DFT results

Ba2ScGeO6 [Fm-3m] by r2SCAN meta-GGA → 400–700 nm absorption cross section per volume of a sphere in water in the small-particle limit 1.7 μm²/μm³, 700–1350 nm absorption cross section per volume of a sphere in water in the small-particle limit 8.3 μm²/μm³